Ba2MgZrSe5 [Cmc21]
functional: r2SCAN+rVV10
occupation n_5p per Ba atom: 6.0
centroid of the occupied Ba 5p PDOS (E_VBM = 0): -12.24 eV
occupation n_4d per Zr atom: 2.6
occupation n_4p per Se atom: 5.1
centroid of the occupied Se 4p PDOS (E_VBM = 0): -1.77 eV

W2MoNiB3 [Cmcm]
functional: DFT-r2SCAN
average volume per atom: 10 A^3/atom

Li4CoF7 [No. 44]
functional: DFT-HSE06
maximum absolute local magnetic moment on Co (atomic-sphere integration): 3.25 μB

PaOsSn [No. 189]
functional: DFT-r2SCAN
average Bader charge of Pa: 1.55 e
average Bader charge of Os: -1.59 e
average Bader charge of Sn: 0.04 e

Cs2KScAt6 [No. 225]
functional: DFT-HSE06
calculated E_gap: 3.1 eV

Fr2FeTe2 [No. 72]
functional: r2SCAN+rVV10
maximum spin moment within an atomic sphere: 3.40 μB

Rh5Pt6Cu [No. 71]
functional: DFT-r2SCAN
net magnetization: 0.4 μ_B/atom

Nb2InC MAX phase
functional: DFT-r2SCAN
real dielectric function ε_1(633 nm): 10
imaginary part of the dielectric constant at a wavelength of 633 nm: 17

Sc5Co2IrIn2 [No. 127]
functional: DFT-r2SCAN
occupation n_3d per Sc atom: 1.9
DOS-weighted average of E − E_F over occupied Sc 3d states: -1.95 eV
occupation n_3d per Co atom: 8.0
DOS-weighted average of E − E_F over occupied Co 3d states: -1.67 eV
occupation n_5d per Ir atom: 8.2
DOS-weighted average of E − E_F over occupied Ir 5d states: -2.92 eV

ordered TlBr0.5Cl0.5 [No. 225]
functional: r2SCAN+rVV10
calculated smallest direct gap including spin–orbit coupling (SOC): 2.01 eV

Na3UI2Br6 [No. 12]
functional: r2SCAN+U
centroid of the occupied Br 4p PDOS (E_VBM = 0): -2.39 eV

LuNiAl [P-62m]
functional: DFT-r2SCAN
occupation n_3p per Al atom: 2.3
DOS-weighted average of E − E_F over occupied Al 3p states: -2.92 eV

Nb2Ru5GaSi2 [No. 127]
functional: DFT-r2SCAN
real dielectric function ε_1(633 nm): 7.1
imaginary part of the dielectric constant at a wavelength of 633 nm: 25

Cr(PO4)F [No. 2]
functional: r2SCAN+U
mean Cr Bader volume: 6.7 Å3
mean P Bader volume: 2.7 Å3
mean O Bader volume: 14.7 Å3
mean F Bader volume: 12.7 Å3

Tm3Ru2Ge3 [No. 63]
functional: DFT-r2SCAN
remark: metallic, and in good metals electrons carry most of the heat
Pugh's ductility index (B/G): 1.81
compressional wave velocity: 4.52 km s⁻¹
sound velocity v_T (shear mode): 2.55 km s⁻¹
Debye-averaged speed of sound: 2.84 km s⁻¹
Θ_D: 315 K
κ_L,min: 0.74 W m-1 K-1

Eu2H2IBr [No. 99]
functional: DFT-HSE06
calculated E_gap: 2.5 eV